r²SCAN predicts that BeGeAs2 in I-42d has an electronic permittivity by r2SCAN of 11.08.
r²SCAN predicts that SrZrB₂O₆ in R-3, rhombohedral has an electronic permittivity by r2SCAN of 3.21.
r²SCAN predicts that CaLi₂O₂ in P-3m1, trigonal has an electronic permittivity by r2SCAN of 3.13.
r²SCAN predicts that Sc₂O₂S in P-3m1, trigonal has an electronic permittivity by r2SCAN of 5.82.